## diamond (carbon), Mg_C-V_C complex, charge -1, spin 3/2, about C2h symmetry, nucleus: C with 4 C at 1.49 to 1.55 Å, 1.49 Å from the atom with the most spin, mean of 4 alike
HSE06 results
remark: the ground state is unsure
¹³C Fermi contact term a: -5.33 MHz
dipolar part of the ¹³C hyperfine interaction, (A∥ − A_iso)/2: 0.41 MHz
site spin magnetisation (Voronoi-cell integration): -0.005 electrons
s-orbital spin population in the atom's PAW sphere: -0.003 electrons
p-projected spin magnetization within the atom's PAW sphere: -0.009 electrons

## 3C-SiC in F-43m, Au on Si's site, 3C polytype, charge +1, spin 1, about C1 symmetry, nucleus: C with 3 Si at 1.86 to 1.87 Å and 1 Au at 2.12 Å, with the most spin
HSE06 results
remark: the ground state is unsure
¹³C Fermi contact term a: 19.3 MHz
dipolar part of the ¹³C hyperfine interaction, (A∥ − A_iso)/2: 17.4 MHz
site spin magnetisation (Voronoi-cell integration): 0.391 electrons
s-orbital spin population in the atom's PAW sphere: 0.012 electrons
p-projected spin magnetization within the atom's PAW sphere: 0.210 electrons